Simulation summary

full-Heusler Sr$_2$AuBi by HSE06 -> lattice constant a 7.997 Å, density 7.548 g/cm³, mean distance to the nearest neighbour 3.463 Å, mean distance from Au to its 8 nearest neighbours 3.463 Å
SrCaAg (Cmcm) by r²SCAN -> lattice constant a 3.877 Å, lattice constant b 18.17 Å, lattice constant c 5.834 Å, density 3.807 g/cm³, mean distance to the nearest neighbour 3.187 Å, mean distance from Sr to its 14 nearest neighbours 3.770 Å
InSb$_2$Te$_4$, isolated sheet, two layers, turned 180°, Te over a deeper Te by r2SCAN+D3(BJ) -> lattice constant a 4.288 Å, mean distance to the nearest neighbour 3.029 Å, height between the outermost atoms 24.95 Å, spacing of the two layers' centres 13.95 Å
AgO (C2/m) by r2SCAN+D3(BJ) (remark: doubtful: two programs disagree under rev-vdW-DF2) -> lattice constant a 6.097 Å, lattice constant c 6.048 Å